Simulation summary

[r²SCAN+rVV10] Ti2PN (space group #129): atomic volume = 13.3 Å3/atom
[r²SCAN+rVV10] NaCl-type CrTe: maximum local moment m_max = 3.84 Bohr magnetons, saturation magnetization = 1.01 T, magnitude of the spin polarization at the Fermi level = 100 %, min(E_non-FM) − EFM = 45.9 meV per magnetic atom; vs observed: CrTe (NiAs type, P63/mmc): ordered moment = 2.45 μB (for Cr); CrTe (rock salt, Fm-3m): saturation magnetisation = 0.0151 T (along [111], 300 K, approximate, 50 nm film on MgO(111), SQUID magnetometry)